Simulation summary

We ran GGA-PBEsol on NdThNi4 [P6/mmm] (remark: 4f moments left out) and found that its net magnetic moment μ is 0.00 μB per atom.